Simulation summary

InAl5AsSb5 (P3m1, #156), (11-20)-plane biaxial strain: +3% by DFT-HSE06 → strain normal to the (11-20) plane -1.580 %
Ga5AlN2P4 (P3m1), -0.8% biaxial strain in the (11-20) plane by DFT-r2SCAN → strain normal to the (11-20) plane 0.593 %
BaMgCu2P2 (P-3m1), -1% biaxial strain in the (11-20) plane by DFT-r2SCAN → strain normal to the (11-20) plane 0.541 %
cinnabar (HgS), (11-20)-plane biaxial strain: +0.8% by r2SCAN+D3(BJ) → strain normal to the (11-20) plane -0.528 %
BaAuSn (P6_3/mmc, #194), (11-20)-plane biaxial strain: -0.75% by DFT-r2SCAN → strain normal to the (11-20) plane 0.751 %
MgCd3Zn2Se6 (P3m1, #156), (11-20)-plane biaxial strain: +1.6% by DFT-HSE06 → strain normal to the (11-20) plane -1.485 %
Zr2InN (P6_3/mmc, #194), (11-20)-plane biaxial strain: +1% by DFT-r2SCAN → strain normal to the (11-20) plane -0.631 %
wurtzite ZnSe (P63mc), +1% biaxial strain in the (11-20) plane by DFT-r2SCAN → strain normal to the (11-20) plane -0.729 %
CdZn2S3 (P3m1, #156), (11-20)-plane biaxial strain: +2.4% by DFT-PBEsol → strain normal to the (11-20) plane -1.930 %
Sn2GeSi (P3m1, #156), (11-20)-plane biaxial strain: +0.75% by DFT-r2SCAN → strain normal to the (11-20) plane -0.584 %
hexagonal WC (P-6m2, #187), (11-20)-plane biaxial strain: -1.5% by DFT-r2SCAN → strain normal to the (11-20) plane 0.922 %
CoNiCuSn2 (P3m1, #156), (11-20)-plane biaxial strain: -2% by DFT-r2SCAN → strain normal to the (11-20) plane 1.663 %
InAl3N2As2 (P3m1, #156), (11-20)-plane biaxial strain: +1% by DFT-PBEsol → strain normal to the (11-20) plane -0.952 %
Al6P2AsSb3 (P3m1), -3% biaxial strain in the (11-20) plane by DFT-r2SCAN → strain normal to the (11-20) plane 2.215 %
h-MgO, (11-20)-plane biaxial strain: +0.75% by DFT-r2SCAN → strain normal to the (11-20) plane -0.794 %
wurtzite GaAs (P6_3mc, #186), (11-20)-plane biaxial strain: -1% by DFT-r2SCAN → strain normal to the (11-20) plane 0.567 %
YSH (P-6m2, #187), (11-20)-plane biaxial strain: -0.8% by DFT-r2SCAN → strain normal to the (11-20) plane 0.361 %
2H-CuAlO2, (11-20)-plane biaxial strain: -2.4% by DFT-r2SCAN → strain normal to the (11-20) plane 1.462 %
GaAl2As3 (P3m1, #156), (11-20)-plane biaxial strain: +1.6% by DFT-PBEsol → strain normal to the (11-20) plane -0.923 %
wurtzite BeSe (P63mc), -1.5% biaxial strain in the (11-20) plane by DFT-r2SCAN → strain normal to the (11-20) plane 0.788 %
AgTlSe2 (R-3m), -1.2% biaxial strain in the (11-20) plane by DFT-PBEsol → strain normal to the (11-20) plane 1.285 %
δ′-NbN (P6_3/mmc, #194), (11-20)-plane biaxial strain: +0.5% by DFT-r2SCAN → strain normal to the (11-20) plane -0.311 %
In2Ga3P3As2 (R3m, #160), (11-20)-plane biaxial strain: +1.5% by DFT-r2SCAN → strain normal to the (11-20) plane -0.831 %
AgAlS2 (P3m1, #156), (11-20)-plane biaxial strain: +1.5% by DFT-PBEsol → strain normal to the (11-20) plane -1.119 %